DFT results

Formula & Symmetry & Theory & Remark & Mixing enthalpy with respect to P6/mmm ScIr3B2 and P6/mmm ScCo3B2 [meV per atom] \\
\hline
Sc2Co5IrB4 & Cmmm & LAK & doubtful: it includes the strain energy of another functional's geometry & -13.59 \\
ScCoIr2B2 & Cccm & DFT (r2SCAN) & doubtful: the cell and its end members may not have kept one structure & -9.509 \\